DFT results

| crystal | system | functional | remark | isotropic HFCC for lanthanum-139 [MHz] | axial component T of the ¹³⁹La A-tensor (A∥ = a<sub>iso</sub> + 2T) [MHz] |
|---|---|---|---|---|---|
| hexagonal La<sub>2</sub>O<sub>3</sub> | complex of an Y-on-La substitution and an Y-on-La substitution, charge -1, spin 1/2, about C1 symmetry, nucleus: La with 7 O at 2.31 to 2.77 Å, 6.65 Å from the atom with the most spin | r2SCAN on HSE06 geometries | the defect's images may have set the spin's place; the isotropic part lacks core polarization | 13.5 | -0.33 |